| formula | space group | functional | density of states within about 0.4 eV of the Fermi level [states/eV per atom] |
|---|---|---|---|
| Nb2TiC3 | C2/m, #12 | HISS | 0.242 |